DFT results

rhombohedral CoNi3Si4 (R3), biaxially strained by +1% in the (11-20) plane by HSE06 → theoretical VBM–CBM gap 0.00 eV
monoclinic carbon (C2/m), uniaxially strained by +1% along [100], zero transverse strain by HSE06 → theoretical VBM–CBM gap 4.89 eV [experimental value: unstrained C (phase not stated): band gap = 5.3 eV]
cubic Ag7O12Pr (Im-3), +2.25% [110] uniaxial strain by r²SCAN (remark: 4f levels left out) → theoretical VBM–CBM gap 0.00 eV
tetragonal GeLi2MgTe4 (I-4) by LDA+SOC → theoretical VBM–CBM gap 0.80 eV